Calculated properties

| Compound | Symmetry | Functional | Energy of formation [eV/atom] |
|---|---|---|---|
| titanium molybdenum indium carbide Ti4Mo2In3C3 | C2/c, monoclinic | r2SCAN meta-GGA | -0.59 |
| copper silicide Cu5Si | P-62m, hexagonal | r2SCAN meta-GGA | -0.05 |
| Mn2FeSnN | P4/mmm | r2SCAN meta-GGA | -0.21 |
| C16H14Cl2N2O2 | P-1 | r²SCAN+rVV10 | -0.14 |
| rubidium lead cobalt bromide RbPbCo2Br8 | R-3, rhombohedral | r²SCAN+U+rVV10 | -0.86 |
| Mg5IrPt4 | P4/mmm | r2SCAN meta-GGA | -0.78 |
| gadolinium iron oxide GdFeO4 | I4_1/amd, tetragonal | r²SCAN+U | -2.15 |
| Mo2FeNi intermetallic | P4/mmm, tetragonal | r2SCAN meta-GGA | 0.14 |